Simulation summary

Calculations on the etch step *HfF2 + HF(g) → *HfF2-F + H (on 1 O), where F is shared with Hf (HF splitting its H-F bond; once the site has reacted with 2 HF) on clean (001) facet of m-HfO2 (1.06 nm² surface cell) with ωB97M-V//r²SCAN+rVV10 (remark: not checked against measurements; a barrierless path may exist; a higher saddle may lie on the way; a lower path may exist; the product is barely a minimum; the saddle covers only a later part of the step; the saddle covers only part of the step; the saddle may be that of another motion; the surface is metastable, as it has a lower form) yield an Eb,rev of 0.00 eV. Calculations on the V_Al defect at the 30° Shockley partial with As core in AlAs in F-43m (Burgers vector 1/6⟨112⟩, line along ⟨110⟩, glide plane (111), core structure: glide set, with its core atoms paired along the line, one defect per 16.1 Å of line) with HSE06 on r²SCAN geometries (remark: the same calculation in r2SCAN missed its lab check in Si; includes the potential of a charged line, which depends on the cell) yield an Eb to the dislocation (Eb > 0 attractive), EF − E_VBM = 0.68 eV of 1.48 eV and an Eb to the dislocation (Eb > 0 attractive), EF − E_VBM = 1.34 eV of 1.30 eV. With RPBE//rev-vdW-DF2, we obtain for the reaction CH2C(CH)N* → CHC(CH)N* + H* on Co/Si-terminated CoSi2(110) (remark: not checked against measurements) a ΔE of reaction with adsorbates at infinite separation of 0.36 eV. Calculations on a ferroelectric Pca2_1 ZrO2(111) film sandwiched between Ru(0001) electrodes under short-circuit conditions (6 cation planes thick, hcp Ru strained to fit the film, abrupt single-domain model, polarization counted from cubic fluorite, with 1/2 N added for each outermost cation at its top interface, at the bottom electrode) with r²SCAN+rVV10 (remark: this method missed its lab check; includes any change in the interface's bonding) yield a ΔΦB for electrons (P away from electrode − P toward electrode) of -0.19 eV and an effective electrode screening length (λ_eff) of -0.024 angstrom. With rev-vdW-DF2, we obtain for the band of the C-C stretch of CH bonded to two C and Pt (mixed with the bend of CH bonded to two C and Pt; C-C stretch of CH3 bonded to C; the 3rd highest in wavenumber of 3 such; one mode per cell) at the reacting site after the step Pt(MeCp)Me3 → Pt(MeCp)Me2* + Me* on Ru(0001), with a quarter layer of O in hcp hollows (2×2) (1.0 nm² cell) (remark: such values missed their lab check in r2SCAN+rVV10; the product may have lower forms) an ω_harm of 1226 cm-1. With ωB97X-D3(BJ), we obtain for the transition state of the gas-phase ligand exchange Ta((CH3)3CN)(N(CH3)2)3 + BH3 → TaH((CH3)3CN)(N(CH3)2)2 + BH2N(CH3)2 (step 2 of 2 on the singlet surface) a distance between the Ta and N atoms whose bond is broken in the reaction of 3.08 angstrom, a MBO of the Ta–N bond that breaks in the reaction of 0.06, a distance between the B and H atoms whose bond is broken in the reaction of 2.08 angstrom, a MBO of the B–H bond that breaks in the reaction of 0.14, a d(Ta–H) for the bond formed by the reaction of 1.82 angstrom and a Ta–H Mayer BO (bond made in the reaction) of 0.86. Calculations on (001)-oriented polar orthorhombic Hf0.5Zr0.5O2 (space group Pca2_1) between short-circuited titanium-terminated TiN(111) electrodes (8 cation planes thick, ordered alloy, rock-salt TiN strained to fit the film, abrupt single-domain model, polarization counted from cubic fluorite, with 1/2 H added for each outermost cation at its top interface, polarized away from the top interface, planes counted from the interface that the polarization points away from) with r²SCAN+rVV10 (remark: not checked against measurements; the film became distorted at an interface) yield an out-of-plane polar shift between the cation and anion sublattices at cation layer 2 of 0.25 angstrom, an out-of-plane polar shift between the cation and anion sublattices at cation layer 3 of 0.26 angstrom, an out-of-plane polar shift between the cation and anion sublattices at cation layer 4 of 0.26 angstrom, an out-of-plane polar shift between the cation and anion sublattices at cation layer 5 of 0.26 angstrom, an out-of-plane polar shift between the cation and anion sublattices at cation layer 6 of 0.26 angstrom and an out-of-plane polar shift between the cation and anion sublattices at cation layer 7 of 0.17 angstrom. With transition-state theory on rev-vdW-DF2//r²SCAN+rVV10, we obtain for the reaction SiH3CH3(g) → SiH2CH3* + H* (dissociative adsorption; SiH2CH3 goes to the Ge atom and H to the Si atom) at the two atoms of one dimer (bare Si and bare Ge) on Si0.5Ge0.5 (001) 2x1, clean, fully strained to Si, in-plane strain −2.0% (2.36 nm² surface cell) (remark: r2SCAN+rVV10 missed its lab check on barriers; one random arrangement of the alloy) a base-10 logarithm of the per-site rate (s⁻¹, per free site) of barrier crossing from the gas at 1 Torr and 400 °C of 2.3, a base-10 logarithm of the per-site rate (s⁻¹, per free site) of barrier crossing from the gas at 1 Torr and 600 °C of 2.3, a base-10 logarithm of the per-site rate (s⁻¹, per free site) of barrier crossing from the gas at 1 Torr and 800 °C of 2.4, a base-10 logarithm of the per-site rate (s⁻¹, per free site) of barrier crossing from the gas at 1 Torr and 1000 °C of 2.5, a log k (base 10, s⁻¹) referenced to the adsorbed state, T = 400 °C of 9.3 and a log k (base 10, s⁻¹) referenced to the adsorbed state, T = 600 °C of 10.1. With HSE06 hybrid DFT, we obtain for an O vacancy near the interface of monoclinic ZrO2(001) on amorphous SiO2 (3.5 Å into the monoclinic ZrO2 from interface 2, at a site bonded to 3 Zr) (remark: one site in one model; a nearby site is lower; a lower state of another sort isn't counted; this method missed its lab check) an optical level for charge +1 to 0, above the valence-band maximum of monoclinic ZrO2 of 5.03 eV, a lattice relaxation energy following the vertical +1 → 0 transition of 0.93 eV, an optical level for charge 0 to +1, above the valence-band maximum of monoclinic ZrO2 of 3.06 eV, a lattice relaxation energy following the vertical 0 → +1 transition of 1.03 eV and a ΔQ = (Σ mi ΔR_i²)^½ between charge states +1 and 0 of 2.9 amu^½ Å. Calculations on an O atom (neighbours Zn at 1.97 Å (which has 4 O), Zn at 2.01 Å (4 O), Zn at 2.01 Å (4 O), Zn at 2.10 Å (4 O); 2.02 Å from the defect) at an O vacancy (charge +2; the missing O was bonded to 4 Zn; nearest metals Zn at 1.9 Å, Zn at 2.0 Å, Zn at 2.1 Å, Zn at 2.9 Å and Zn at 3.3 Å) in amorphous In-Zn-O with In:Zn = 1:5 with r²SCAN with half a core hole (remark: such values missed their lab check; a learned potential made the glass) yield an O K-edge absorption onset shift relative to the same atom without the defect of 0.50 eV and a change in oxygen K-edge X-ray absorption centroid energy from that of the same atom without the defect of -0.17 eV. Calculations on nitrogen diffusion in bulk face-centered cubic silver with DFT (PBEsol) (remark: the same calculation in r2SCAN missed its lab check) yield a N interstitial migration energy barrier of 0.66 eV. Calculations on a surface Ge atom (bonded to 2 Ge, and to 2 O of the adsorbate; 1.6 Å below the adsorbate-free surface's top heavy atom) beside reacted RuO4 (turned into HO4Ru (with H from the slab, on Ge)) on Ge(100)-(2×1) with every dimer capped by one OH and one H, the OH groups aligned on one side of the row (areal coverage of 0.78 per square nanometer) with r²SCAN ΔSCF on r²SCAN+rVV10 geometries (remark: its lab check passed, but had no case like this; a 3p hole stands in for the 3d one; other products may be lower) yield an EB(Ge 3d5/2) (adsorbate-free surface E_vac = 0, calibrated to one experimental line) of 34.74 eV, a ΔBE(Ge 3d5/2) vs. the substrate peak of 0.89 eV, an initial-state component of the Ge 3d5/2 binding energy shift with respect to the substrate line of 0.43 eV and a final-state (screening) contribution to the Ge 3d5/2 binding energy shift from the substrate line of 0.46 eV. Calculations on gaseous InMe2(OH) (name: hydroxodimethylindium) with binary-encounter-Bethe (BEB) theory on G0W0 levels//ωB97X-D3(BJ) (remark: not checked against measurements) yield an electron impact energy at maximum σ_ion of 78 eV. Calculations on Si–O bond cleavage in the silicon oxynitride cluster model Si(NH2)3-OSiH3 by H2PO4⁻ in aqueous solution (associative pathway, 3 additional explicit waters, etchant concentration 1 mol/L) with LC-ωPBE-D3(BJ)/SMD//B3LYP-D4 (remark: this method missed its lab check) yield a Gibbs energy of the Si–O bond-forming transition state TS4 referenced to infinitely separated reactants at 25 °C of 16.4 kJ/mol, a ΔG_IM4 relative to the sum of the isolated reactants (adduct, T = 25 °C) of -86.9 kJ/mol, a Gibbs energy change from the isolated reactants to the fifth transition state (H transfer) at 25 °C of -17.5 kJ/mol, a relative Gibbs energy of intermediate 5 (adduct, 25 °C, separated reactants = 0) of -39.6 kJ/mol, a Gibbs energy of the sixth transition state relative to the separated reactants (Si-O breaks and H transfer, 25 °C) of 13.0 kJ/mol and a Gibbs free energy of the product complex relative to the separated reactants at 25 °C of -49.0 kJ/mol. Calculations on a Ga atom (neighbours O at 1.85, 1.95, 1.97 and 2.22 Å; H at 1.57 Å; nearest metal Ga at 3.10 Å; 1.57 Å from the defect) at interstitial H (charge -1; as H on metal; nearest metals Ga at 1.6 Å, Zn at 2.4 Å, Ga at 2.8 Å, Zn at 2.9 Å and Ga at 3.0 Å) in amorphous In-Ga-Zn oxide (In:Ga:Zn = 1:4:1) with LAK on r²SCAN geometries (remark: such values missed their lab check; a learned potential made the glass; usually not the lowest form at this charge) yield a C_Q(⁷¹Ga) of -26.8 MHz and an electric field gradient asymmetry parameter of 0.35. Calculations on a Zn atom (bonded to 5 O; 3.83 Å from the defect) at interstitial H (charge -1; as H on metal; nearest metals Ga at 1.6 Å, Ga at 1.8 Å, Ga at 2.8 Å, In at 3.0 Å and Ga at 3.2 Å) in a-InGaZnO (In:Ga:Zn = 1:2:1) with r2SCAN meta-GGA (remark: not checked against measurements; a learned potential made the glass; usually not the lowest form at this charge; without the cell's charged background, about 0.2 eV higher per unit of positive charge; with the core hole its sign may differ) yield an initial-state Zn 1s core-level shift (CLS) from the mean Zn binding energy in the defect-free film of -0.13 eV and an initial-state contribution to the Zn 1s binding energy shift, referenced to the same atom with no defect present of 0.01 eV. With r²SCAN+rVV10//rev-vdW-DF2, we obtain for decomposition of adsorbed Al(CH3)2F to adsorbed Al(CH3)F and adsorbed CH3 on Al/Ru-terminated RuAl(110) (remark: this method puts whole depositions too far uphill; the slab's lower magnetic state isn't used) a ΔE of reaction with adsorbates at infinite separation of -0.27 eV. With r2SCAN meta-GGA, we obtain for Si interstitial in a-Ir45Ta55 (relaxation started from the biggest holes in the network, averaged over sites) (remark: not checked against measurements; a learned potential made the glass) an incorporation energy with respect to bulk Si of -0.94 eV and an E_sol at the saddle point of the easiest hop, referenced to bulk Si of 0.36 eV. With DD-RSH-CAM, we obtain for the Co_i defect in bixbyite Dy2O3 (remark: a lower state may be missing; a further charge may be stable; this method missed its lab check) a lowest stable charge state of -1 e. With G0W0@ωB97X-D3(BJ)//ωB97X-D3(BJ), we obtain for gaseous GeMe2(OMe) (name: methoxodimethylgermanium) (remark: not checked against measurements) a binding energy of occupied level 13, counted from the highest, with levels of like energy grouped of 16.9 eV, a binding energy of occupied level 14, counted from the highest, with levels of like energy grouped of 21.8 eV, a binding energy of occupied level 15, counted from the highest, with levels of like energy grouped of 22.3 eV, a binding energy of occupied level 16, counted from the highest, with levels of like energy grouped of 22.8 eV and a binding energy of occupied level 17, counted from the highest, with levels of like energy grouped of 30.2 eV. With HSE06 hybrid DFT, we obtain for the Ni_Ce defect in fluorite CeO2 (remark: less sure for a partly filled d or f shell; r2SCAN misplaces the host's 4f levels; the host's gap may be too narrow; this method missed its lab check) a charge-state transition level (5+/3+) referenced to the VBM of 1.02 eV, a charge-state transition level (5+/3+) under the CBM of 2.61 eV, a charge-state transition level (-/2-) referenced to the VBM of 2.07 eV and a charge-state transition level (-/2-) under the CBM of 1.56 eV. Calculations on a Ge dangling bond (backed by two Si and one Ge) near the interface of SiO2 on relaxed Si0.5Ge0.5(001) (0.9 Å into the Si0.5Ge0.5 from interface 1, total charge 0, reaction: Ge-H + HF → Ge-F + H2) with r2SCAN meta-GGA (remark: one path at one site in one model; only H's modes are counted; not checked against measurements) yield a zero-point energy of the transition state minus that of the reactant state, with hydrogen of -0.147 eV, a ZPE correction to the forward barrier (D) of -0.104 eV, a change in reverse barrier height due to zero-point energy, H case of -0.070 eV, a zero-point contribution to the barrier of the back reaction with deuterium of -0.049 eV, a zero-point energy correction to the reaction energy, with hydrogen of -0.078 eV and a zero-point energy correction to the reaction energy, with deuterium of -0.055 eV. Calculations on Cl-doped ZnTe (F-43m, 2.8×10²⁰ cm⁻³, 1.56% of Te sites substituted) (periodically arranged neutral impurities, cell dimensions from r2SCAN+rVV10 for the undoped crystal, no spin-orbit interaction) with r2SCAN meta-GGA (remark: the same calculation in HSE06 missed its lab check) yield a calculated band gap change of the undoped host at the same electron concentration in a jellium background of -0.004 eV. With HSE06 ΔSCF on r²SCAN geometries, we obtain for F on O's site next to N on O's site in cubic Sc2O3 in Ia-3 (charge 0, atom: N with 4 Sc at 2.03 to 2.10 Å, part of the defect) (remark: such values missed their lab check) a N 1s BE shift referenced to the nitrogen-on-oxygen defect with charge -1 of 0.38 eV. With harmonic transition-state theory on optB88-vdW//rev-vdW-DF2, we obtain for the reaction Ni(acac)* + H* → Ni* + Hacac* on Al-terminated Ni2Al3(10-11) (Hacac: acetylacetone (enol), acac: acetylacetonate) (remark: the same calculation in rev-vdW-DF2 missed its lab check on barriers; the barrier may be far too high, as the path may not begin at the reactant's lowest pose; only an estimate, as no saddle converged) a log10 of the forward rate constant in s⁻¹ at 200 °C, per site at unit coverages of -8.9, a log10 of the forward rate constant in s⁻¹ at 300 °C, per site at unit coverages of -5.1, a log10 of the forward rate constant in s⁻¹ at 400 °C, per site at unit coverages of -2.4 and a log10 kb (s⁻¹ per site, unit coverages) at 300 °C of 3.9. With r2SCAN meta-GGA, we obtain for cleavage fracture on a (10-10) plane decorated with Ru_Ta substitutional defects in NTa in P-6m2 (WC-type structure, 2.95 Ru per nm² or 1 per 4 primitive cells of the plane, neutral cell, cut between atomic planes 1.70 Å apart, with N outermost on one side and Ta on the other, with Ru on the relaxed surface after cleaving) (remark: r2SCAN probably overstates the clean faces' magnetism; the clean faces are a reconstruction, which may need heat to form) a work function (of the face with Ru, on the side cut with Ta outermost) of 4.3 eV. Calculations on the band of the skeletal bend at Mo bonded to three N and Si (mixed with the skeletal bend at C bonded to three C and N; the higher in wavenumber of 2 such; 2 modes per cell) at the reacting site after the step Si-H* + Mo(NtBu)2(NMe2)2 → Si-Mo(NtBu)2(NMe2)* + HNMe2 on Si(100)-(2×1), with one H on each dimer atom (1.2 nm² cell) with DFT (PBEsol) (remark: not checked against measurements; the product may have lower forms; rough, from few k-points) yield a per-cell infrared absorption intensity summed over x and y in the surface plane of 1.1 km/mol. With r2SCAN meta-GGA, we obtain for Ir migration by the vacancy mechanism in W in Im-3m (on W's site, paired with a vacancy of W) a Bader charge on Ir at the saddle point of -1.37 e, an Ir magnetic moment at the saddle point of 0 Bohr magnetons, a defect relaxation volume in the saddle-point configuration of -6.5 Å³ and a minimum Ir-W distance at the transition state of 2.65 angstrom. Calculations on a vacant Si site near the boundary between Si2N2O and a Si(001) substrate (2.3 Å into Si from interface 1, 4-fold Si-coordinated site) with HISS (remark: one site in one model; a nearby site is lower; a lower state of another sort isn't counted; includes a wider rearrangement of the stack; not converged with the cell's size; the same calculation in HSE06 missed its lab check) yield a U_eff (q = +1) of 0.85 eV and a U_eff (q = -1) of -0.13 eV. Calculations on InSb (F-43m) with Sn on 1.56% of the In sites (2.3×10²⁰ cm⁻³) (periodic array of neutral dopants, at the undoped r2SCAN+rVV10 lattice, no spin-orbit coupling) with LAK on r²SCAN geometries (remark: not checked against measurements) yield an EF − EC (rigid-band approximation, undoped host at the same electron concentration) of 0.763 eV and a DOS(EF) of the pristine host under equivalent rigid-band electron doping of 1.9e+21 per eV per cm³. With DD-PBE0 on HSE06 geometries, we obtain for the La_Hf–Ti_Hf pair in hafnon (HfO4Si) (charge +1, spin 1, about C1 symmetry, nucleus: Ti with 7 O at 1.91 to 2.10 Å, part of the defect, 3.03 Å from the atom with the most spin) an integrated spin magnetization in the atom's Voronoi volume of -0.005 electrons. Calculations on Si3H8(ads) → SiH3SiH2(ads) + SiH3(ads) on the Si-terminated (110) surface of Mo3Si at a CO precoverage of 3.0 nm⁻² (surface cell area 1.35 nm²) with rev-vdW-DF2 yield a dTS(Si–Si) of the breaking bond of 3.26 angstrom, a TS imaginary mode frequency with a frozen slab (absolute value) of 106 cm-1, a net Bader charge of the adsorbate at the transition state of -0.35 e and a ZPE correction to the forward barrier of 0.01 eV.